Simulation summary

crystal; system; theory; shortest Cu-Si distance from the solute [Å]; shortest Cu-Ni distance from the solute [Å]; Bader charge of the Cu solute [e]; Voronoi volume of the Cu solute [Å³]
Cu_Si substitutional defect at the (111) twin boundary in MnP-type NiSi; most stable site, one solute atom per 1.14 nm²; r²SCAN; 2.19; 2.36; -0.14; 13.0